Calculated properties

HfSnTe3S (P-1); rev-vdW-DF2; calculated electronic band gap: 0.00 eV
MoWS₃Se (R3m); r²SCAN+rVV10; cell parameter a: 3.204 Å; c-axis lattice parameter: 37.86 Å; mass density: 6.734 g/cm^3; mean nearest-neighbour distance: 2.427 Å; mean S–neighbor distance (3 nearest neighbors): 2.410 Å
GaInPAs (Pm); WC; calculated minimum direct band gap: 0.200 eV
HfTiAg4Al2 (P-6m2); BEEF-vdW; average volume per atom: 18.4 Å^3/atom
NiCu2Sn2 (P-6m2), +3.6% shear strain between [1-100] and [0001]; HSE06; calculated electronic band gap: 0.00 eV
D022 hafnium trialuminide; LDA; calculated electronic band gap: 0.00 eV
Al₂BP₃ (P3m1), -1% biaxial strain in the (0001) plane; DD-PBE0; calculated minimum direct band gap: 2.013 eV
cesium nickel fluoride Cs₂NiF₅ (P4/mmm), -1.2% uniaxial strain along [001]; HSE06; strain averaged over the two transverse directions: 0.408 %
SnGe₆Si (R3m); GGA-PBEsol; formation energy from the elements: 0.04 eV atom⁻¹
magnesium lithium phosphide MgLi₄P₂ (P4₂/mnm); TASK; electron effective mass m*: 0.40 m0
Ge₃Si₅ (R3m), -0.8% uniaxial strain along [0001]; HSE06; calculated electronic band gap: 1.01 eV
RhPt₂Al₂ intermetallic (C2/m); GGA-PBEsol; calculated electronic band gap: 0.00 eV